{"compound": "SrCu2O2", "space_group": "I41/amd", "system": "point defect Cd_Cu, with 12.5% cadmium", "method": "r2SCAN", "lattice constant c [Å]": 9.708, "change in volume per atom [%]": 4.447}